First-principles data

| Formula | Method | Remark | Thermodynamic threshold (T = 0 K) [eV] |
|---|---|---|---|
| appearance of F⁺ from gaseous InF$_2$(NH$_2$) under electron impact (co-products: InF(NH$_2$) + 2 e⁻) | ωB97M-V//ωB97X-D3(BJ) | not checked against measurements | 22.07 |